formula, symmetry, system, method, remark, E_form [eV per atom]
AgLi2LaBi2, P-3m1, -, HSE06, -, -0.73
Ag3Au4CdIn, P-1, "P-1 ordered phase, 67% dissimilar pairs", HSE06, doubtful: it includes the strain energy of another functional's geometry, -0.13
Co2Sc3Zn, P4/mmm, moments aligned ferromagnetically, PBEsol, -, -0.38
CdCrO6SnSr, F-43m, -, r2SCAN, -, -1.99
Ti5Mo4Ru, P4/mmm, -, r2SCAN, -, -0.18
TlGaF6, R-3, -, WC, doubtful: it includes the strain energy of another functional's geometry, -2.16
LiRuPb2O6, R3, -, PBEsol, doubtful, -1.22
GaMgZn, P63/mmc, -, PBEsol, -, -0.11
Hg2S4TeZn3, Imm2, -, PET-OMat-S (machine-learned potential), -, -0.46
CuAlSiO4, I-4, -, PBEsol, -, -2.33
Ti2V6C4AsP3, Cm, -, r2SCAN, -, -0.87
Cs2PdIClBr2, Pm, -, r2SCAN, -, -1.49
LaO3Y, P3m1, -, LDA, -, -3.80
Mg2N4PTi, Fmm2, -, HSE06, doubtful: it includes the strain energy of another functional's geometry, -1.01
CuDyPb, F-43m, -, PBEsol, -, -0.39
Ti3Co2Cu, P4/mmm, -, PBEsol, -, -0.28